DFT results

crystal  space group  system  method  remark  result  measured
Dy15AsO24  P1  (1-31) surface  r²SCAN  may be polar  specific surface energy 1.07 J/m^2  -
GaSn3Te4Zr4  P-42m, No. 111  -  r²SCAN  -  heat of formation -0.81 eV atom⁻¹  -
Ni3GeTe2  P63/mmc  -  GGA-PBEsol  -  heat of formation -0.30 eV atom⁻¹  -
BeN2Th  Pnma, No. 62  -  a fit to the RPA's screening (on r2SCAN's bands)  -  inverse screening length 1.41 Å⁻¹  -
Ga6KPt  P4/nbm, No. 125  -  r²SCAN  -  net spin moment 0.00 μB per atom  -
FLa6N5  C2/c, No. 15  -  r²SCAN  -  net spin moment 0.00 μB per atom  -
AgCu16La15O48  Cm, No. 8  -  r2SCAN+U  -  average volume per atom 11.7 Å³ per atom  -
BBi2Hf2  P-3m1, No. 164  -  r²SCAN  -  D_calc 10.94 g/cm3; formation energy ΔE_cp relative to the most competing phases 13 meV atom⁻¹; cohesive energy of the solid 5.16 eV atom⁻¹; electronic DOS g(E_F) 0.27 per eV per atom  -
L10 NiPt (100)  P4/mmm, No. 123  -  r²SCAN  -  specific surface energy 2.22 J/m^2  -
GaN4SbZn2  Pna21, No. 33  -  r2SCAN+rVV10  -  rigidity modulus 81 GPa; Young modulus 210 GPa  -
GePt5Sc  P4/mmm, No. 123  -  r²SCAN  -  heat of formation -0.88 eV atom⁻¹  -
CaYAlHfO6  P-1  (-112) surface  r²SCAN  -  specific surface energy 1.45 J/m^2  -
Ba13Hg2Te13  I4/mmm, No. 139  -  DD-RSH-CAM with r2SCAN's spin-orbit coupling  -  calculated band gap 1.80 eV  -
GaReO5  I-4  -  r²SCAN  -  D_calc 5.94 g/cm3; formation energy ΔE_cp relative to the most competing phases 85 meV atom⁻¹; cohesive energy of the solid 5.25 eV atom⁻¹  -
C4In4Zr5 (0001)  P-3m1, No. 164  -  r²SCAN  on (0001), next to In  activation barrier E_a for dissociative adsorption of H2(g) calculated with the r2SCAN functional 1.49 eV; DFT-r2SCAN transition-state energy for bond cleavage in H2 1.49 eV  -
AlBaF7Zn  C2/c, No. 15  -  r²SCAN  -  bulk modulus B 55 GPa  -
Si2W (041)  C2/m, No. 12  -  r²SCAN  -  work function 4.85 eV  Si2W (I4/mmm): work function = 4.62 eV
Bi2Ca9Te6  P21/c, No. 14  -  r2SCAN+rVV10  -  bulk modulus B 37 GPa  -
As2RbSi6TaTi3  Amm2, No. 38  interstitial helium atom (He_{i})  r²SCAN  -  binding energy of a single interstitial He atom -0.79 eV; excess volume of the cell with one added He atom over the pristine cell 6.1 Å^3; change in total magnetization of the cell upon insertion of one He atom 0.00 μB  -
Cu2Ir2Ni3Pb  P4/nmm, No. 129  -  r²SCAN  -  surface energy weighted by Wulff facet area fractions 0.71 J/m^2; dominant facet family's share of the equilibrium crystal shape (ECS) area 73 %; elongation of the equilibrium crystal habit 1  -
C15b Ni5Zr  -  -  r²SCAN  -  average volume per atom 12.2 Å³ per atom  -
GeKPd2  P63/mmc, No. 194  -  r²SCAN  -  D_calc 5.66 g/cm3; formation energy ΔE_cp relative to the most competing phases 32 meV atom⁻¹; cohesive energy of the solid 3.59 eV atom⁻¹; electronic DOS g(E_F) 0.36 per eV per atom  -
Cu7O32RuV8  C2/m, No. 12  -  r²SCAN  the magnetic order is undecided  largest atom-resolved magnetic moment 1.43 μB; μ_0M 0.11 T; absolute DOS spin polarization at E_F 100 %; energy advantage of parallel spin alignment over the best alternative arrangement 1 meV per magnetic atom  -
Cd2O4Si  Fd-3m, No. 227  interstitial hydrogen atom (H_{i})  r2SCAN, against HSE06's band edges  -  H⁺ interstitial formation energy at the top of the valence band (chemical potential from H2 gas) -1.43 eV  -
Pd4AgHg3  P4/mmm  -  r²SCAN  -  average volume per atom 17.1 Å³ per atom  -
MgZnAl4O8  Pmma  -  r²SCAN  -  average volume per atom 9.4 Å³ per atom  -
B6O12U  R-3, No. 148  -  r²SCAN  -  heat of formation -2.60 eV atom⁻¹  -
BeCs2SiTe4  C2, No. 5  -  r²SCAN  -  average volume per atom 39.7 Å³ per atom  -
Li3Ga4AsTe6  R3  -  HSE  -  calculated E_g^dir 1.84 eV; calculated band gap in the presence of spin-orbit coupling 1.55 eV  -
GeTe (100)  Pnma, No. 62  -  r2SCAN+rVV10  -  VBM depth below vacuum 4.51 eV  -
CaMnO8P2  C2/m, No. 12  -  r2SCAN+U  -  bulk modulus B 88 GPa  -
Cl4SSc4Se3  P2/c, No. 13  -  r²SCAN  -  electronic contribution to the dielectric constant from r2SCAN 5.37  -